DFT results

PbAl4 (space group P-3m1, trigonal) by HSE06 → calculated bandgap 0.00 eV
Pb3SeTe2 (space group P-3m1, trigonal) by r²SCAN → calculated bandgap 0.95 eV
NiFeMo6Nb8 (space group Fmmm, orthorhombic), at p = 12 GPa by BEEF-vdW → calculated bandgap 0.00 eV
dichromium nitride (space group I4_1/amd, tetragonal) by WC → calculated bandgap 0.00 eV; vs experiment: Cr2N (P-31m): band gap = 0 eV (metallic, no gap)